Calculated properties

[DFT (r2SCAN)] orthorhombic perovskite strontium tin oxide (Pnma), (001)-oriented surface: surface energy per unit area = 1.3 J m⁻²
[DFT (r2SCAN)] Ba1 La4 O13 Si3 (P2_1/m): net magnetic moment μ = 0.0 μB per atom